{"compound": "BaSnF6", "space_group": "Fm-3m", "system": "(001) biaxial strain, ε∥ = +1.6%, ε⊥ = 0", "method": "PET-MAD-S 1.6 (machine-learned potential)", "minimum optical phonon frequency ω_min at the Γ point (imaginary modes negative) [cm^-1]": 38.24}
{"compound": "LiGeP2", "space_group": "I-42d", "method": "MACE-MPA-0 (machine-learned potential)", "minimum optical phonon frequency ω_min at the Γ point (imaginary modes negative) [cm^-1]": 82.78}
{"compound": "Rb4HgP2", "space_group": "R-3m", "method": "GAM", "minimum optical phonon frequency ω_min at the Γ point (imaginary modes negative) [cm^-1]": 44.55}
{"compound": "YVSe4", "space_group": "I41/amd", "method": "PET-OMAD-S (machine-learned potential)", "minimum optical phonon frequency ω_min at the Γ point (imaginary modes negative) [cm^-1]": -26.68}
{"compound": "InVO2", "space_group": "R-3m", "method": "GGA-PBEsol", "minimum optical phonon frequency ω_min at the Γ point (imaginary modes negative) [cm^-1]": 51.91}
{"compound": "ordered Ge0.375Si0.625", "space_group": "R3m", "method": "LDA", "minimum optical phonon frequency ω_min at the Γ point (imaginary modes negative) [cm^-1]": 61.85}
{"compound": "Fe5W3", "space_group": "R32", "method": "GGA-PBEsol", "minimum optical phonon frequency ω_min at the Γ point (imaginary modes negative) [cm^-1]": 103.8}
{"compound": "TaRu2Al", "space_group": "I-4m2", "method": "HSE", "minimum optical phonon frequency ω_min at the Γ point (imaginary modes negative) [cm^-1]": 136.3}
{"compound": "Zr2S", "space_group": "P63/mmc", "system": "under uniaxial strain of +1.5% in the [0001] direction, other dimensions fixed", "method": "LDA", "minimum optical phonon frequency ω_min at the Γ point (imaginary modes negative) [cm^-1]": 75.51}
{"compound": "YZn2AlSi", "space_group": "Imm2", "method": "HSEsol", "minimum optical phonon frequency ω_min at the Γ point (imaginary modes negative) [cm^-1]": 91.25}
{"compound": "Cs3RbAuI2Cl", "space_group": "Pm", "method": "r²SCAN", "minimum optical phonon frequency ω_min at the Γ point (imaginary modes negative) [cm^-1]": 21.08, "orientationally averaged electronic relative permittivity εr,∞": 2.787, "static refractive index n(0) averaged over directions": 1.669}
{"compound": "ordered SrS0.8Se0.2", "space_group": "C2/m", "method": "r²SCAN", "minimum optical phonon frequency ω_min at the Γ point (imaginary modes negative) [cm^-1]": 79.47, "mean κ_lat (T = 300 K) [W/mK]": 6.975, "average lattice thermal conductivity of the isotopically pure crystal at room temperature [W/mK]": 7.048}